Simulation summary

Crystal, Symmetry, Case, Theory, Remark, Result
VSnO₂, "R3̄m, No. 166", -, MACE-MPA-0 (machine-learned potential), -, C44 37.98 GPa; polycrystalline Poisson's ratio ν (Hill average) 0.317; polycrystalline P-wave velocity 5.628 km/s; transverse elastic wave velocity in the polycrystal 2.916 km/s; θD from the mean sound velocity 402.1 K
Ru₃PtNi₂, "Pmma, No. 51", -, PBEsol, -, ρ 13.38 g/cm³; mean NN distance 2.575 Å; a 3.704 Å; b 3.748 Å; lattice constant c 11.01 Å; average Ru-site bond length (12 nearest neighbors) 2.622 Å
Au5Zn3, P4/mmm, -, MACE-MPA-0 (machine-learned potential), -, B0 123 GPa
BaNi4InO7, F-43m, spins up-up-down-down, optPBE-vdW, -, net magnetization 0.00 Bohr magnetons per atom
ZrPt₂In, "Fm3̄m, No. 225", -, HSE06, -, DOS within ~0.4 eV of EF 0.468 states/eV per atom
Ta₃W₂Mo₃, "Pmmm, No. 47", -, MACE-MPA-0 (machine-learned potential), -, lowest zone-center optical phonon frequency (negative if imaginary) 115.3 cm-1
Co₅Ni₂Si₂Ge₂, "P3m1, No. 156", -1% uniaxial strain along [11-20], MACE-MPA-0 (machine-learned potential), -, E(ε) − E(0) 0.587 meV per atom; axial stress under uniaxial loading (tensile positive) -1.566 GPa
ordered Sc₄.₅Al₁.₅N, "P3̄m1, No. 164", +3% biaxial strain in the (0001) plane, SCAN, -, computed band-gap energy 0.00 eV
Co₂Ni, "Pnma, No. 62", -, PBEsol, -, ΔEf 0.00 eV atom⁻¹
Pb₄GaNbO₈, "Cmmm, No. 65", at 2 GPa, GAM, -, harmonic average of the effective mass of holes over crystal directions 0.468 m_e
Fe3CoMnNi, P4mm, -1.6% biaxial strain in the (001) plane, optB86b-vdW, -, net magnetization 1.76 Bohr magnetons per atom
ZnCuHf₂O₆, "R3, No. 146", -, r2SCAN, doubtful, mean NN distance 2.031 Å; lattice constant c 13.96 Å; average Hf-site bond length (6 nearest neighbors) 2.084 Å
Rb2LiScH6, Fm-3m, -, MACE-MPA-0 (machine-learned potential), -, ΔEf -0.32 eV atom⁻¹
Ca₂Ga₂O₅, "Ima2, No. 46", "+2% biaxial strain in the (001) plane, other dimensions held", evGW0@r²SCAN, -, computed band-gap energy 4.05 eV
C₆H₆Br₂N₂O, "P1̄, No. 2", -, r²SCAN0, -, computed band-gap energy 4.28 eV
Ba₃GeO, "Pm3̄m, No. 221", -, LAK, -, cell volume per atom 32.1 A^3/atom
Co₂Pt₂Cu₃, "C2/m, No. 12", -, PBEsol+DMFT, -, max. long-lived d moment (PM state) 1.319 μB; largest instantaneous d-shell magnetic moment 1.761 μB; m*/m_band 3.611
C₆H₁₆O₁₄, "P1̄, No. 2", -1% biaxial strain in the (001) plane, r²SCAN+D3(BJ), -, harmonic average of the effective mass of holes over crystal directions 1.762 m_e; ⟨σ∥⟩ (tension positive) -0.757 GPa
Sr₂PdLiAs₂, "P6̄m2, No. 187", +0.5% uniaxial strain along [010], PET-MAD-S 1.6 (machine-learned potential), -, cell volume per atom 23.6 A^3/atom
K₂Li₂HfS₄, "C2/m, No. 12", +2.25% shear strain between [010] and [001], DD-RSH-CAM, -, computed band-gap energy 3.21 eV
WPO5, C2/c, -, HSE06, -, ΔEf -2.09 eV atom⁻¹
Pb₅Ge₄Si₇, "Pm, No. 6", +1.8% shear strain between [010] and [001], PET-MAD-S 1.6 (machine-learned potential), -, E(ε) − E(0) 0.327 meV per atom; shear stress σs 0.217 GPa
ScGe₃, "Cmcm, No. 63", -, r2SCAN, -, DOS within ~0.2 eV of EF 0.320 states/eV per atom
cotunnite hafnium dioxide, -, -1.5% biaxial strain in the (001) plane, r2SCAN, -, electron effective mass m* 0.88 m_e
Ba2LaNbO6, C2/m, +3% uniaxial strain along [010], r2SCAN, -, E(ε) − E(0) 5.937 meV per atom; axial stress under uniaxial loading (tensile positive) 4.082 GPa
YLuAu₆, "Pmm2, No. 25", -0.75% uniaxial strain along [001], HSE06, -, cell volume per atom 19.5 A^3/atom
C₁₈H₁₀Cl₂, "P1̄, No. 2", at 6 GPa, LDA, doubtful, electron effective mass m* 3.75 m_e
TlTaO₄, "P2/c, No. 13", -, LDA, doubtful: it includes the strain energy of another functional's geometry, ΔEf -2.28 eV atom⁻¹
ordered Hf₀.₇₅Ti₀.₂₅Se₁.₂₅Te₀.₇₅, "P3m1, No. 156", "+2.4% uniaxial strain along [1-100], other dimensions held", r²SCAN+D3(BJ), -, mean NN distance 2.709 Å; shortest center-to-vertex distance in the Te coordination polyhedron 2.812 Å; d_max from Te to its first coordination shell 2.862 Å
ordered Lu₂Sn₁.₅Ge₀.₅O₇, "R3̄m, No. 166", -, PBEsol, -, ΔEf -2.66 eV atom⁻¹
Mo2TiS6, P-31m, -, r²SCAN+rVV10, -, ρ 4.402 g/cm³; mean NN distance 2.407 Å; a 5.658 Å; lattice constant c 5.879 Å; average Mo-site bond length (6 nearest neighbors) 2.422 Å
VW₈, "I4/mmm, No. 139", -, SevenNet-0 (machine-learned potential), without LO-TO splitting, highest phonon wavenumber at q = 0 (without LO–TO splitting) 204 cm-1